Crystal & Space group & Method & Incompressibility [GPa] \\
\hline
ordered ZrHf$_{0.75}$Ti$_{0.25}$Ge & I$\bar{4}$2m & DFT (PBEsol) & 131 \\